DFT results

Crystal & Symmetry & Functional & Result \\
\hline
C10H20N6NiO8S2 & P-1 & r²SCAN+rVV10 & mean Bader basin volume V$_{Bader}$ of Ni 15.5 Å3; mean Bader basin volume V$_{Bader}$ of C 6.6 Å3; mean Bader basin volume V$_{Bader}$ of O 15.9 Å3; mean Bader basin volume V$_{Bader}$ of N 13.2 Å3; mean Bader basin volume V$_{Bader}$ of H 3.7 Å3; mean Bader basin volume V$_{Bader}$ of S 25.5 Å3 \\
tetragonal Ba$_{2}$Ni$_{4}$Ga$_{3}$Si & P$\bar{4}$m2 & DFT (r2SCAN) & mean Bader basin volume V$_{Bader}$ of Ba 26.3 Å3; mean Bader basin volume V$_{Bader}$ of Ni 17.8 Å3; mean Bader basin volume V$_{Bader}$ of Ga 19.2 Å3; mean Bader basin volume V$_{Bader}$ of Si 17.6 Å3 \\
monoclinic Zn$_{2}$(O$_{2}$)(SeO$_{4}$)$_{2}$ & P2$_{1}$/c & DFT (r2SCAN) & mean Bader basin volume V$_{Bader}$ of Zn 11.0 Å3; mean Bader basin volume V$_{Bader}$ of Se 8.1 Å3; mean Bader basin volume V$_{Bader}$ of O 16.5 Å3 \\
TiRhPdGa & I-4m2 & DFT (r2SCAN) & mean Bader basin volume V$_{Bader}$ of Ti 9.4 Å3; mean Bader basin volume V$_{Bader}$ of Rh 18.0 Å3; mean Bader basin volume V$_{Bader}$ of Pd 17.1 Å3; mean Bader basin volume V$_{Bader}$ of Ga 12.9 Å3 \\
monoclinic Sn$_{3}$Se$_{4}$ & C2/m & r²SCAN+rVV10 & mean Bader basin volume V$_{Bader}$ of Sn 21.0 Å3; mean Bader basin volume V$_{Bader}$ of Se 32.3 Å3 \\
triclinic PdAg$_{4}$Au$_{7}$ & P$\bar{1}$ & DFT (r2SCAN) & mean Bader basin volume V$_{Bader}$ of Pd 15.9 Å3; mean Bader basin volume V$_{Bader}$ of Ag 15.5 Å3; mean Bader basin volume V$_{Bader}$ of Au 18.3 Å3 \\
monoclinic Ba$_{3}$Pt$_{2}$Ga$_{4}$ & C2/m & DFT (r2SCAN) & mean Bader basin volume V$_{Bader}$ of Ba 28.2 Å3; mean Bader basin volume V$_{Bader}$ of Pt 30.3 Å3; mean Bader basin volume V$_{Bader}$ of Ga 23.3 Å3 \\
orthorhombic Sr$_{3}$(BO$_{3}$)$_{2}$ & Pnnm & DFT (r2SCAN) & mean Bader basin volume V$_{Bader}$ of Sr 17.8 Å3; mean Bader basin volume V$_{Bader}$ of B 1.6 Å3; mean Bader basin volume V$_{Bader}$ of O 17.2 Å3 \\
orthorhombic Ba$_{2}$MgIn & Cmcm & DFT (r2SCAN) & mean Bader basin volume V$_{Bader}$ of Ba 34.9 Å3; mean Bader basin volume V$_{Bader}$ of Mg 25.6 Å3; mean Bader basin volume V$_{Bader}$ of In 59.5 Å3 \\
orthorhombic Sc$_{2}$Pt$_{4}$InGe & Amm2 & DFT (r2SCAN) & mean Bader basin volume V$_{Bader}$ of Sc 10.2 Å3; mean Bader basin volume V$_{Bader}$ of Pt 22.2 Å3; mean Bader basin volume V$_{Bader}$ of In 16.5 Å3; mean Bader basin volume V$_{Bader}$ of Ge 14.6 Å3 \\
monoclinic CrPaO$_{5}$ & C2 & DFT (r2SCAN) & mean Bader basin volume V$_{Bader}$ of Cr 6.4 Å3; mean Bader basin volume V$_{Bader}$ of Pa 15.4 Å3; mean Bader basin volume V$_{Bader}$ of O 13.5 Å3 \\
tetragonal Ti$_{3}$TcRh$_{2}$ & P4/mmm & DFT (r2SCAN) & mean Bader basin volume V$_{Bader}$ of Ti 9.5 Å3; mean Bader basin volume V$_{Bader}$ of Tc 19.8 Å3; mean Bader basin volume V$_{Bader}$ of Rh 20.1 Å3 \\